## TaNbCu3Al3 (P4mm), +3% biaxial strain in the (001) plane
r2SCAN results
density of states within about 0.2 eV of the Fermi level: 0.526 states/eV per atom
energy relative to the unstrained cell: 16.19 meV/atom
mean in-plane stress, positive in tension: 5.449 GPa